Simulation summary

ScRh6P4 [P-6, No. 174], r2SCAN-relaxed structure; r²SCAN+SOC + Boltzmann transport with a constant mean free path (remark: not checked against measurements); Δρ⊥/ρ0 (orbital, averaged over three axes, Bλ = 100 T·nm): 1.1 %; Δρ⊥/ρ0 (orbital, averaged over three axes, Bλ = 1000 T·nm): 31 %; orbital magnetoresistance with field parallel to current (average of three axes, B times mean free path = 100 T nm): 0.43 %; orbital magnetoresistance with field parallel to current (average of three axes, B times mean free path = 1000 T nm): 11 %
gaseous TaH5; PBE0-D3(BJ); shortest Ta-H distance, centre to ligand: 1.743 Å; d_max(Ta-H), center to ligand: 1.780 Å; q_IAO of the central Ta: 1.16 e; Q_Bader of the central Ta: 2.18 e
OH-terminated α-cristobalite SiO2(101) bearing 4.9 single Si–OH groups per square nanometer, C atom (in a molecule with no bond to the surface; bonded to 2 H, N and C) of intact adsorbed (3-aminopropyl)triethoxysilane, at a coverage of 0.61/nm²; PBEsol ΔSCF on r²SCAN+rVV10 geometries (remark: its lab check passed, but had no case like this); C 1s core-electron binding energy (CEBE) from the adsorbate-free substrate's vacuum level on a scale anchored to one measured line: 291.49 eV
clean TiN(100), reaction MoOF4 → MoOF3* + F* at a full inhibitor layer of acetic acid (bound by AcOH → C2H3O2* + ½ H2; 5.6 per nm²), 1.78 nm² periodic slab model; r²SCAN+rVV10 (remark: not checked against measurements; from a constrained structure, not a true saddle; the inhibitors move aside, over an unknown barrier); apparent barrier (transition state vs. separated reactants): -0.48 eV; ΔETS = ETS(with inhibitor) − ETS(without inhibitor), best site on each surface: 3.57 eV
bare amorphous InGaZnO4 substrate, Al atom (bonded to 3 C, and to O of the surface) of intact adsorbed AlMe3, at a coverage of 0.86/nm²; HSE06 ΔSCF on r²SCAN+rVV10 geometries (remark: not checked against measurements; one small patch, and a learned potential made the glass; at best metastable, as a reacted form is lower); aluminum 2p3/2 core-electron binding energy shift (ΔCEBE) from Al bonded to 3 C in an isolated Al(CH₃)₃ molecule: -0.55 eV
ordered Hf0.5Zr0.5O2 [Pc, No. 7], K at an interstitial site, ordered alloy, lowest-energy configuration along the migration path; PBEsol (remark: a rival form or path lies close; not checked against measurements); P_min (q = +1, EF at VBM), lowest principal value of the elastic dipole tensor Pij (P > 0 for expansion): 14.3 eV; P2 (principal elastic dipole components ordered P1 ≤ P2 ≤ P3, positive = expansive), q = +1, EF = E_VBM: 24.5 eV; P_max(q = +1, EF = E_VBM), largest eigenvalue of the elastic dipole tensor (positive = expansion): 31.6 eV
reactant complex of the gas-phase reaction Hf(CH3)2Cp2 + Si(OH)(OSiH3)3 → Hf(OSi(OSiH3)3)(CH3)2Cp + CpH, singlet; second reactant: a molecular model of a lone silanol; surface modeled: silica; r²SCAN-D4//ωB97X-D3(BJ) (remark: not checked against measurements); ΔH_298 with respect to the isolated reactants: -29.1 kJ mol⁻¹
wurtzite-type AlN with lanthanum substituted on 33.3% of the cation sites, (0001) epitaxial film, +1% biaxial strain, alloy modeled by one Al32La16N48 SQS; r²SCAN+rVV10; V/N_cation: 26.98 Å³; axial ratio c/a: 1.570; mean wurtzite internal parameter u: 0.3867; average in-plane normal stress, (σ1 + σ2)/2, tension positive: 2.2 GPa
gas-phase electron-impact dissociative ionization e + SiOBr2 → SiBr2⁺ + O + 2e; ωB97M-V//ωB97X-D3(BJ) (remark: not checked against measurements); thermodynamic threshold (T = 0 K): 14.63 eV
formation of [Ti(C4H4O6)(OH)2(H2O)2] from [Ti(OH)4(H2O)2] and C4H6O6 in aqueous solution with release of 2 H2O, ligand, in any protonation state: L-tartrate; PBE0-D3(BJ)/SMD//B3LYP-D4 with 12 explicit outer waters (remark: not checked against measurements, and ωB97M-V/SMD's mean absolute error on binding constants is 1.8 log units); logarithm of the equilibrium constant (log_10 K) at 25 °C: 11.8
HI adsorbate on Ni(111); r²SCAN+rVV10//rev-vdW-DF2 (remark: the same calculation in rev-vdW-DF2 missed its lab check; some starts fell apart, so it may be short-lived); Ead (negative = bound): -0.66 eV
O2 molecule at an interstitial site in amorphous InGaZnO with an In:Ga:Zn ratio of 2:1:2, vs. gas-phase O2, Fermi level set to the CB edge; HISS (remark: a learned potential made the glass; not checked against measurements, and a related check on crystals missed; without dispersion); site-to-site spread (1σ) in formation energy next to voids for charge state 0: 0.42 eV; site-to-site spread (1σ) in formation energy next to voids for charge state -1: 0.37 eV; site-to-site spread (1σ) in formation energy next to voids for charge state -2: 0.35 eV
sublimation 1/2 Ta2(OiPr)8(OMe)2(s) → TaC13H31O5(g), molecular crystal, space group P-1, Z = 1 in the primitive cell; rev-vdW-DF2 (remark: this method missed its lab check on differences between like compounds; probably too high, as the crystal has no thermal expansion or disorder; a very soft mode may overstate the entropy and pressure); solid-to-vapor entropy change at 1 bar and 298 K: 302 J/(mol K)
gaseous AuO⁺, triplet, cation of: gold monoxide; ωB97X-D3(BJ); vibrational zero-point energy: 0.026 eV; harmonic vibrational wavenumber: 423 cm^-1
bare Mo(110) slab, Cl atom (bonded to 3 Mo of the surface; one of 3 alike) of the adsorbed product of the step TiCl2* → TiCl* + Cl* (earlier: TiCl4 dissociates at its bond to Cl, then the fragment gives Cl to the face), at a coverage of 0.89/nm²; r²SCAN ΔSCF on r²SCAN+rVV10 geometries (remark: its lab check passed, but had no case like this; the product may have lower forms); binding energy Eb of the chlorine 2p3/2 level with respect to the Fermi energy after calibration to one experimental line: 199.35 eV
wurtzite GaN [P63mc], Mg on Ga's site next to interstitial F, in its lowest form at each charge; r2SCAN (remark: not checked against measurements); relaxation volume of the defect with charge 0: 12.5 Å³; dE_f/dε for biaxial strain in the (001) plane, tension positive, q = 0: -158 meV/%; strain sensitivity of the defect formation energy under [100] uniaxial tensile stress, signed minimum over orientations (q = 0): -60 meV/%; rate of change of the formation energy with uniaxial-stress tensile strain along [100], q = 0, highest value over orientations: -41 meV/%